## calcite-type scandium borate
PBE results
remark: without LO-TO splitting
highest zone-center phonon: 1191 cm-1